DFT results

We ran r2SCAN on Sr2ZnIn3 (space group Cm, No. 8) and found that its interband ε2 at 3 eV is 14 and its interband ε2 at 5 eV is 3.7. We ran r2SCAN+rVV10 on Ba2PtAgN (space group P4/mmm, No. 123) and found that its interband ε2 at 0.5 eV is 26, its interband ε2 at 0.75 eV is 19, its interband ε2 at 1 eV is 16, its interband ε2 at 1.25 eV is 17, its interband ε2 at 1.5 eV is 9.2 and its interband ε2 at 2 eV is 5.9. When Y4RuIn2 (space group C2/m, No. 12) is calculated with r2SCAN, the interband ε2 at 0.5 eV is 66, the interband ε2 at 0.75 eV is 43, the interband ε2 at 1 eV is 28, the interband ε2 at 1.25 eV is 21, the interband ε2 at 1.5 eV is 20 and the interband ε2 at 2 eV is 17. We ran r2SCAN on YCuGa2 (space group R-3m) and found that its interband ε2 at 3 eV is 12 and its interband ε2 at 5 eV is 8.3. When ZrRhGa2 (space group Cmcm, No. 63) is calculated with r2SCAN, the interband ε2 at 3 eV is 14 and the interband ε2 at 5 eV is 12. When Au2Ga2Bi (space group I4/mmm) is calculated with r2SCAN, the interband ε2 at 0.5 eV is 54, the interband ε2 at 0.75 eV is 79, the interband ε2 at 1 eV is 60, the interband ε2 at 1.25 eV is 46, the interband ε2 at 1.5 eV is 35 and the interband ε2 at 2 eV is 22. When Pd3PtCu12 (space group P4/mmm, No. 123) is calculated with r2SCAN, the interband ε2 at 3 eV is 10 and the interband ε2 at 5 eV is 5.2. When Ta4SiTe4 (space group Pbam, No. 55) is calculated with r2SCAN+rVV10, the interband ε2 at 0.5 eV is 5.9, the interband ε2 at 0.75 eV is 4.6, the interband ε2 at 1 eV is 5.4, the interband ε2 at 1.25 eV is 10, the interband ε2 at 1.5 eV is 12 and the interband ε2 at 2 eV is 13. We ran r2SCAN on Sr3CaRh (space group Ima2, No. 46) and found that its interband ε2 at 0.5 eV is 53, its interband ε2 at 0.75 eV is 46, its interband ε2 at 1 eV is 31, its interband ε2 at 1.25 eV is 17, its interband ε2 at 1.5 eV is 12 and its interband ε2 at 2 eV is 7.5. When Pd15InSn4 (space group P4/mmm, No. 123) is calculated with r2SCAN, the interband ε2 at 3 eV is 12 and the interband ε2 at 5 eV is 5.3. When Th3Co3Sb4 (space group I-43d, No. 220) is calculated with r2SCAN, the interband ε2 at 3 eV is 18 and the interband ε2 at 5 eV is 13. When Y5RuAu2 (space group Pbam) is calculated with r2SCAN, the interband ε2 at 3 eV is 12 and the interband ε2 at 5 eV is 7.3. When CaIn2 (space group P6_3/mmc, No. 194) is calculated with r2SCAN, the interband ε2 at 0.5 eV is 6.7, the interband ε2 at 0.75 eV is 5.5, the interband ε2 at 1 eV is 8.9, the interband ε2 at 1.25 eV is 18, the interband ε2 at 1.5 eV is 25 and the interband ε2 at 2 eV is 61. When Rh2ZnGa (space group Pmma) is calculated with r2SCAN, the interband ε2 at 3 eV is 12 and the interband ε2 at 5 eV is 4.4. We ran r2SCAN on Na4PdPtH4 (space group P4/mmm, No. 123) and found that its interband ε2 at 0.5 eV is 7.1, its interband ε2 at 0.75 eV is 15, its interband ε2 at 1 eV is 15, its interband ε2 at 1.25 eV is 12, its interband ε2 at 1.5 eV is 10 and its interband ε2 at 2 eV is 7.6. When Pd2PtTe4 (space group C2/m, No. 12) is calculated with r2SCAN, the interband ε2 at 0.5 eV is 100, the interband ε2 at 0.75 eV is 73, the interband ε2 at 1 eV is 49, the interband ε2 at 1.25 eV is 37, the interband ε2 at 1.5 eV is 26 and the interband ε2 at 2 eV is 14. When Sc3Ni4 (space group R-3) is calculated with r2SCAN, the interband ε2 at 0.5 eV is 102, the interband ε2 at 0.75 eV is 67, the interband ε2 at 1 eV is 35, the interband ε2 at 1.25 eV is 28, the interband ε2 at 1.5 eV is 24 and the interband ε2 at 2 eV is 18. When Y2CoPtSi4 (space group Amm2, No. 38) is calculated with r2SCAN, the interband ε2 at 3 eV is 12 and the interband ε2 at 5 eV is 9.4. We ran r2SCAN on Ba2Pd3Si5 (space group Ibam) and found that its interband ε2 at 3 eV is 9.0 and its interband ε2 at 5 eV is 7.1. When MnRhIrGa (space group F-43m, No. 216) is calculated with r2SCAN, the interband ε2 at 3 eV is 16 and the interband ε2 at 5 eV is 8.6. We ran r2SCAN on BaNiCuSb2 (space group I-4m2, No. 119) and found that its interband ε2 at 0.5 eV is 18, its interband ε2 at 0.75 eV is 22, its interband ε2 at 1 eV is 31, its interband ε2 at 1.25 eV is 26, its interband ε2 at 1.5 eV is 17 and its interband ε2 at 2 eV is 9.5. We ran r2SCAN+rVV10 on Ba6PSe2Br3 (space group C2/m) and found that its interband ε2 at 3 eV is 1.5 and its interband ε2 at 5 eV is 3.2. We ran r2SCAN on Sc4Ni3Zn (space group P4/mmm, No. 123) and found that its interband ε2 at 3 eV is 11 and its interband ε2 at 5 eV is 8.1. When MgPd4Ga3 (space group R-3m, No. 166) is calculated with r2SCAN, the interband ε2 at 3 eV is 7.3 and the interband ε2 at 5 eV is 7.3. We ran r2SCAN on Sc4Pd3Pt (space group R-3m, No. 166) and found that its interband ε2 at 0.5 eV is 30, its interband ε2 at 0.75 eV is 15, its interband ε2 at 1 eV is 13, its interband ε2 at 1.25 eV is 10, its interband ε2 at 1.5 eV is 7.8 and its interband ε2 at 2 eV is 5.1. When HfTi3N4 (space group Cmmm, No. 65) is calculated with r2SCAN, the interband ε2 at 3 eV is 1.7 and the interband ε2 at 5 eV is 6.1. When Sr2Rh3PdAs4 (space group P-4m2, No. 115) is calculated with r2SCAN, the interband ε2 at 0.5 eV is 62, the interband ε2 at 0.75 eV is 42, the interband ε2 at 1 eV is 28, the interband ε2 at 1.25 eV is 26, the interband ε2 at 1.5 eV is 17 and the interband ε2 at 2 eV is 8.4. We ran r2SCAN on Sr2Ru2Ga2C (space group C2/m, No. 12) and found that its interband ε2 at 3 eV is 9.6 and its interband ε2 at 5 eV is 5.1. We ran r2SCAN on Mg2Zn2Al (space group P4/mbm, No. 127) and found that its interband ε2 at 0.5 eV is 68, its interband ε2 at 0.75 eV is 37, its interband ε2 at 1 eV is 55, its interband ε2 at 1.25 eV is 60, its interband ε2 at 1.5 eV is 27 and its interband ε2 at 2 eV is 14. When Y4Ir2Zn (space group R-3m, No. 166) is calculated with r2SCAN, the interband ε2 at 3 eV is 10 and the interband ε2 at 5 eV is 12. We ran r2SCAN on HfV3C2As2 (space group P3m1) and found that its interband ε2 at 3 eV is 12 and its interband ε2 at 5 eV is 13. When LaMgAl (space group Imma) is calculated with r2SCAN, the interband ε2 at 3 eV is 11 and the interband ε2 at 5 eV is 6.9.